CH adsorbed on Co(0001) | rev-vdW-DF2 | shortest bond from adsorbate C to surface Co 1.86 Å | C-H bond length within the adsorbate 1.10 Å